Within rev-vdW-DF2, MoCp2Cl2 adsorbed on Mo(110) precovered with 3.4 C2H5 per nm² (slab area 1.75 × 10⁻¹⁴ cm² per cell) (remark: an adsorbed state may be short-lived; it may split as it lands) is found to have a longest Mo-Cl bond length within the adsorbate of 2.52 Å.